Crystal; Space group; Theory; Remark; Highest zone-center phonon [cm⁻¹]
Re2SiGe; No. 4; PET-OMat-S (machine-learned potential); without LO-TO splitting; 427
InGaSb2; No. 156; DFT-PBEsol; without LO-TO splitting; 207